Computed values

formula; symmetry; method; atomic volume [A^3/atom]
MnRb2S4Sn; I-4; r2SCAN+rVV10; 28.4
ScZr2In; P4/mmm; DFT (r2SCAN); 22.5
As2SSc6Se3; C2/m; DFT (r2SCAN); 20.0
AuCo2Hf5; I4/mcm; DFT (r2SCAN); 18.3
PPd8Ti2; Immm; DFT (r2SCAN); 15.0
CoGa6La2; Fm-3m; DFT (r2SCAN); 19.5
O12Rb2RuTa3; R-3m; DFT (r2SCAN); 15.5
YCrSi2; Cmcm; DFT (r2SCAN); 17.7